* reaction of liquid water with Ge(SiH3)2F-H (a cluster model of SiGe) that breaks the Ge-H bond, model with 3 extra explicit waters, reacting associatively in pure water: r2SCAN-D4/SMD//B3LYP-D4 (remark: this method missed its lab check; no saddle was found, so a constrained structure stands in for it) Gibbs energy of the first transition state relative to the separated reactants (Ge-O forms, 25 °C) 25.7 kJ/mol
* amorphous In-Ga-Zn oxide (In:Ga:Zn = 1:1:2), O atom (bonded to 1 In, 1 Ga and 2 Zn; 3.71 Å from the defect) at interstitial H (charge -1; as H on metal; nearest metals Zn at 1.7 Å, Zn at 1.7 Å, Zn at 2.7 Å, In at 2.9 Å and Zn at 3.0 Å): HSE06 on r2SCAN geometries (remark: such values missed their lab check; a learned potential made the glass; usually not the lowest form at this charge) quadrupole coupling C_Q of ¹⁷O -2.50 MHz